When Nb2Ni3Sb3 (space group Imm2) is calculated with r2SCAN, the Ni d-band mismatch vs. Cu (occupied states) is 0.13 eV.
When NiGeAs (space group Pmn21) is calculated with r2SCAN, the Ni d-band mismatch vs. Cu (occupied states) is 0.40 eV.
When NiB (space group I4/mmm) is calculated with r2SCAN, the Ni d-band mismatch vs. Cu (occupied states) is 0.27 eV.
When Nb3Ni4Ge2Sb2 (space group Pmm2) is calculated with r2SCAN, the Ni d-band mismatch vs. Cu (occupied states) is 0.14 eV.